First-principles data

| Crystal | Symmetry | Case | Theory | Remark | Result | lab value |
|---|---|---|---|---|---|---|
| LiYO2 | R-3m | - | DFT-r2SCAN | - | electronic dielectric constant 3.60; minimum optical vibrational frequency 7 cm-1; wavenumber of the highest vibrational mode at the Brillouin zone center with TO–LO splitting 610 cm-1; vibrational frequency of lithium moving in phase with its own copies 267 cm-1 | - |
| SrGe3 | Pm-3m | wavelength: 532, thickness: 10 | DFT-PBEsol | - | b* 2; C* (CIE L*C*h) 3; total solar absorptance of a smooth, flat surface 19 %; visible light transmittance of a film 10 nm thick 14 %; width of the photon-energy range with indefinite permittivity 0.00 eV; polarization contrast in reflectance at 532 nm 0 points | - |
| LaNiGe | P213 | - | PBEsol, Reuss's bound at 300 K | - | B_R (300 K, PBEsol) 91.3 GPa | - |
| NbPb4Se2 | P3m1 | - | DFT-PBEsol | - | volume 26.4 Å3/atom | - |
| Sn2SiSe4 | Pc | - | DFT-r2SCAN | - | calculated density 4.35 g/cc; E_coh 3.49 eV per atom | - |
| AlB2-type ZrB2 | P6/mmm | - | DFT-PBEsol | - | resistivity of a square wire of width 8 nm at room temperature 28.1 μΩ-cm | - |
| RbCu3S2 | C2/m | - | DFT-HSE06 | - | computed smallest valence-to-conduction band separation at the same k-point 1.57 eV; calculated density 4.90 g/cc; energy relative to competing phases 65 meV per atom | - |
| cinnabar (mercury(II) sulfide) | - | - | DFT-HSE06 | - | computed smallest valence-to-conduction band separation at the same k-point 2.26 eV | band gap = 2.0 eV (red form) |
| RbNbWO6 | Cc | - | DFT-r2SCAN | - | calculated density 5.39 g/cc; energy relative to competing phases -26 meV per atom; E_coh 6.19 eV per atom | - |
| sodium aluminum hexafluoride | P-31c | spin-unpolarized | r2SCAN+rVV10 | - | calculated density 2.77 g/cc; E_coh 4.66 eV per atom | Na3AlF6 (cryolite, monoclinic, P21/c): density = 2.97 g/cm³ (specific gravity) |
| Ca4BiO(BO3)3 | Cm | - | DFT-r2SCAN | - | net magnetization 0.00 μB/atom | - |
| TlAuTe2 | C2/m | - | r2SCAN+rVV10 | - | computed band-gap energy 0.00 eV | - |
| Li4CuCl5 | P63mc | - | DFT-HSE06 | - | computed band-gap energy 3.79 eV | - |
| Si2P4O3F2 | C2 | - | r2SCAN+rVV10 | - | net magnetization 0.00 μB/atom | - |
| ThH2Br2 | P63mc | - | optB86b-vdW | - | computed band-gap energy 2.89 eV | - |
| zirconyl sulphate | C2/c | - | DFT-r2SCAN | - | calculated density 3.49 g/cc; energy relative to competing phases 45 meV per atom; E_coh 5.63 eV per atom | - |
| CsRb2OBr | P4/mmm | - | GW (G0W0 from r2SCAN) | - | computed band-gap energy 2.10 eV | - |
| ScSF | Pmmn | - | r2SCAN, of the electrons alone | - | n_max − n_min 0.817; refr. index 2.144 | - |
| Nb2BTe2 | P-3m1 | - | optB88-vdW | - | calculated density 7.21 g/cc; D(E_F) 1.05 per eV per atom | - |
| Ba4Pt | Im-3m | - | DFT-r2SCAN | - | net magnetization 0.00 μB/atom | - |
| Y2PoS | R-3m | - | r2SCAN+rVV10 | - | computed band-gap energy 0.00 eV | - |
| KF·2H2O | Pmc21 | - | r2SCAN, static, by perturbation theory | - | max. static d_eff (all polarizations parallel) 0.23 pm/V; powder-averaged static SHG coefficient 0.14 pm/V | - |
| ZnGeTeO6 | P312 | - | r2SCAN, averaged at 300 K | - | average hole effective mass 3.76 m0 | - |
| Ti2RuOs | Fm-3m | - | DFT-PBEsol | - | resistivity ρ at 300 K 4.7 μΩ-cm | - |
| calcium thiocyanate | C2/c | gap: own, wavelength: 589, thickness: 500 | DFT-r2SCAN | - | Δn at 589 nm 0.660; Abbe's number 16.2 | - |
| NaNdTi2O6 | Cmcm | - | DFT-r2SCAN | 4f moments left out | net magnetization 0.00 μB/atom | - |
| lanthanum gallium oxide | I4/mcm | - | DFT-r2SCAN | - | formation energy from the elements -2.96 eV per atom | - |
| BaInGeH | P3m1 | - | r2SCAN with independent particles and r2SCAN's gap | - | ε_∞ (IPA) 15.38; spread of the absorption onset energy E_onset between polarisations 0.68 eV | - |
| PbGeSe2 | R3m | - | r2SCAN, of the electrons alone, at long wavelengths | - | n_max − n_min 0.100; refr. index 4.796 | - |
| Ta2NbAlB8 | P6/mmm | - | DFT-r2SCAN | - | calculated density 8.71 g/cc; E_coh 6.83 eV per atom; D(E_F) 0.24 per eV per atom | - |
| copper monochloride | P42/ncm | - | DFT-HSE06 | - | computed band-gap energy 3.76 eV | CuCl (F-43m): band gap = 3.4 eV (0 K) |
| NaTbSiO4 | Pnma | - | DFT-r2SCAN | - | electronic dielectric constant 2.89; minimum optical vibrational frequency 69 cm-1; wavenumber of the highest vibrational mode at the Brillouin zone center with TO–LO splitting 1060 cm-1; Reststrahlen band width (Re ε < 0) within 770–1250 cm⁻¹ 0 cm-1 | - |